Simulation summary

DFT-r2SCAN gives tetragonal Zr2Nb2Rh (I4/mmm) a heat of formation of -0.4 eV per atom.

r2SCAN+U predicts that Li2SrNpCl8 (P2/m) has a heat of formation of -2.2 eV per atom.